First-principles data

[PBEsol+SOC] trigonal SbGa2Al3As6 [P3m1]: average volume per atom = 24 Å³ per atom
[r2SCAN meta-GGA] orthorhombic Mo3Cr [Immm], (001) in-plane biaxial strain of +1%: largest Mo–ligand distance in the first coordination shell = 2.700 angstrom, out-of-plane strain normal to (001) = -0.975 %